HfO₂/SiO₂ on (001) Si₀.₇₅Ge₀.₂₅ coherently strained to silicon, Si atom (bonded to 3 Si at 2.37 to 2.38 Å; 2.1 Å from the defect's centre; 7.4 Å into the Si0.75Ge0.25 from the Si0.75Ge0.25/SiO2 interface at the channel's lower face) at a Si vacancy (charge -2; 7.3 Å into the Si0.75Ge0.25 from the Si0.75Ge0.25/SiO2 interface at the channel's upper face) in a stack; HSE06 ΔSCF (remark: atoms' shifts narrowly missed their lab check; one small model of the interface; the alloy is an ordered stand-in; an unsure alignment; the frozen core made Si's shifts 12% too large in test molecules; not converged with the cell's size); core-level Si 2p binding-energy shift (relative to the same atom without the defect) -1.36 eV
H-terminated Ge(100)-(2×1), one H per dimer atom, with 4.7 HCl per nm² adsorbed, removal of one surface atom as GeHCl2(g), 1.28 nm² cell; RPBE//r²SCAN+rVV10 (remark: not checked against measurements; a rebuilt layer, which a real surface needn't reach; an upper bound); removal energy (at the easiest site found, with any ligands taken from the surface) 1.87 eV
amorphous InGaZnO_x (In/Ga/Zn molar ratio 2/1/2), In atom (bonded to 5 O at 2.13 to 2.16 Å), defect-free, quenched sample 6; LAK on r²SCAN geometries (remark: such values missed their lab check, which had only other elements; a learned potential made the glass); quadrupole coupling C_Q of ¹¹⁵In -181 MHz
non-crystalline GeO₂, one N2 molecule, at one cell's bottleneck, in a ring of 7 Ge and 7 O atoms, centred 2.38 Å from the nearest atom of the undisturbed glass, closest contact N to O 2.70 Å; PBE0-D3(BJ) on r²SCAN+rVV10 geometries (remark: not checked against measurements; a learned potential made the glass); barrier to permeation (highest point of the easiest path through the glass, relative to the free gas) 0.54 eV; barrier to diffusion (highest point of the easiest path through the glass, relative to the lowest site) 0.80 eV